DFT results

- m-ZrO2, Tc-for-Zr substitution, total spin moment of 2 μB in the +1 charge state and 3 μB in the 0 charge state: hybrid DFT (HSE06) (remark: the host also self-traps holes; such values missed their lab check) emission linewidth at 0 K for hole capture by the 0 charge state 0.45 eV